amorphous InZnO_x (In/Zn = 1/1), In atom (neighbours O at 2.04, 2.16, 2.31 and 2.41 Å; nearest metal Zn at 3.22 Å; 1.83 Å from the defect) with the most spin in its sphere at an O vacancy (charge +1; the missing O was bonded to 1 In and 3 Zn; nearest metals In at 1.8 Å, Zn at 1.9 Å, Zn at 2.2 Å, Zn at 2.6 Å and Zn at 3.3 Å) by HSE06 on r²SCAN geometries (remark: a learned potential made the glass; it may ionize in a larger cell; this form is never the stable one in HSE06) => net s spin on the atom (in its PAW sphere) 0.140 electrons, net p spin on the atom (in its PAW sphere) 0.075 electrons, net d spin on the atom (in its PAW sphere) 0.003 electrons
reaction Co(tmeda)Cl2* + Si* → Co(tmeda)Cl* + SiCl* on Co/Si-terminated CoSi(100), tmeda: tetramethylethylenediamine by RPBE//rev-vdW-DF2 (remark: this method puts whole depositions too far uphill) => reaction energy (each species adsorbed separately) 0.10 eV
gaseous MoCl3(OiPr)⁻, quartet, anion of: trichloro(isopropoxo)molybdenum by B2GP-PLYP-D3(BJ)//ωB97X-D3(BJ) (remark: the doublet is spin-contaminated, so the true gap may differ much) => electronic energy of the doublet relative to the quartet 0.58 eV
O-precovered Ru(0001) (0.25 ML, hcp sites, 2×2), C atom (bonded to 3 C, and to 2 Ru of the surface) of intact adsorbed benzaldehyde, 0.99 nm⁻² coverage by PBEsol ΔSCF on r²SCAN+rVV10 geometries (remark: not checked against measurements; a bond of the surface opens) => core-level C 1s binding-energy shift (relative to C bonded to 3 C in gaseous benzaldehyde, after adding the adsorbate-free surface's work function) -1.06 eV
alpha-quartz O2Si, Au in an interstitial position (Au_i), M_tot = 1 μ_B at q = 0, M_tot = 0 μ_B at q = -1, metastable state at q = -1 by r2SCAN meta-GGA (remark: one charge is never the lowest (negative U); such energies were too low in their lab check) => vertical emission energy if radiative (electron capture at charge 0) 1.38 eV, vertical photoionization energy (electron release from charge -1) 3.80 eV, vertical emission energy if radiative (hole capture at charge -1) 2.80 eV, vertical photoionization energy (hole release from charge 0) 5.22 eV
the gas-phase reaction Sc(NEtMe)3 → Sc(NHMe)(NEtMe)2 + C2H4 by CCSD(T)//PBE0-D3(BJ) (remark: not checked against measurements) => reaction enthalpy at 298 K 82.8 kJ/mol
L12 Al3Sc in Pm-3m, Zn on Sc's site by DFT (PBEsol) (remark: not checked against measurements) => isotropic principal value of the elastic dipole (positive if it expands the crystal) 0.0 eV
amorphous In-Ga-Zn-O (In:Ga:Zn = 3:1:2), Ga atom (bonded to 5 O; 3.80 Å from the defect) at an O vacancy (charge 0; the missing O was bonded to 1 In, 1 Ga and 2 Zn; nearest metals In at 1.4 Å, Zn at 1.8 Å, Zn at 2.6 Å, Ga at 3.0 Å and Ga at 3.6 Å) by r2SCAN meta-GGA (remark: not checked against measurements; a learned potential made the glass; with the core hole its sign may differ) => initial-state Ga 1s binding-energy shift (relative to its element's mean in the defect-free film) -0.05 eV, initial-state Ga 1s binding-energy shift (relative to the same atom without the defect) -0.24 eV
C–O bond scission in CO* to give C* + O* on Mo(110) at a precoverage of 10.7 O nm⁻², 1.12 nm² surface supercell by r²SCAN+rVV10//rev-vdW-DF2 (remark: the same calculation in rev-vdW-DF2 missed its lab check on clean surfaces' barriers; the layer has a lower arrangement that the search missed; the layer rearranges into a higher form than its reference, and a lower one may exist) => activation barrier from the adsorbed reactant 1.07 eV, reverse activation barrier from the separately adsorbed products 2.71 eV, energy of the transition state less that on the clean surface, both relative to the gas 0.57 eV
Σ7 (321)[-111] symmetric tilt grain boundary in rock-salt TiN by DFT (PBEsol) (remark: not checked against measurements) => work of separation 3.08 J/m²
loss of one H atom from adsorbed COOH to the surface, forming CO2* and H*, on Si-terminated CoSi2(111) by r²SCAN+rVV10//rev-vdW-DF2 (remark: not checked against measurements) => reaction energy (each species adsorbed separately) -0.39 eV
amorphous In-Ga-Zn-O (In:Ga:Zn = 1:1:2), In atom (bonded to 6 O; 2.46 Å from the defect) at interstitial H (charge +1; as a hydroxyl; nearest metals In at 2.5 Å, Zn at 2.5 Å, Zn at 2.5 Å, Ga at 2.9 Å and In at 3.2 Å) by r2SCAN meta-GGA (remark: not checked against measurements; a learned potential made the glass; without the cell's charged background, about 0.2 eV higher per unit of positive charge; with the core hole its sign may differ) => initial-state In 1s binding-energy shift (relative to its element's mean in the defect-free film) 0.30 eV, initial-state In 1s binding-energy shift (relative to the same atom without the defect) 0.39 eV
vacuum-separated HfO2 (101) slab containing 6 cation planes and constructed from the tetragonal structure (space group P42/nmc), indexing cell 3.6 Å × 3.6 Å × 5.2 Å, H2O uptake of 2 per 45 Å² per side by r²SCAN+rVV10 (remark: this method missed its lab check) => surface energy (mean of both faces, relative to the crystal and free H2O at 0 K) 0.41 J/m2, energy change from the bare film (per H2O taken up, negative if favorable) -1.608 eV
interstitial H2O (molecular or as 2 OH) in a-In-Ga-Zn-O with In:Ga:Zn = 2:1:2, at a site beside a void where it rests at charge 0 as two hydroxyls, with O bonded to Zn at 2.09 Å, In at 2.25 Å, In at 2.29 Å, and O bonded to Zn at 1.95 Å, In at 2.30 Å, Fermi level at the conduction band minimum, against water vapour by r2SCAN meta-GGA (remark: a learned potential made the glass; not checked against measurements, and a related check on crystals missed; without dispersion; one site in one model) => formation energy (charge 0) -1.51 eV
InGaZnO4 in P2/m, N on O's site next to N on O's site, Ga and Zn ordered in rows, charge +3, C1 symmetry, local vibrational mode: the only one found about its light atoms, mainly a stretch of N-N by RPBE at r²SCAN's lattice (remark: its lab check passed, but had no case like this; further local modes may be missing) => harmonic wavenumber 1807 cm-1
a-SiOCN containing 11 at.% H (Si40O40N18C10H14 cell), one N2 molecule by transition-state theory on r²SCAN on r²SCAN+rVV10 geometries (remark: not checked against measurements; the glass is a bond-switching model; for the intact gas, which may also react with the glass; uncertain by an order of magnitude or more; a real film may be far more permeable) => log10 of the permeability in mol/(m s Pa) (dilute gas, 25 °C, median over 5 cells) -34.2, log10 of the permeability in mol/(m s Pa) (dilute gas, 200 °C, median over 5 cells) -27.1, log10 of the permeability in mol/(m s Pa) (dilute gas, 400 °C, median over 5 cells) -23.4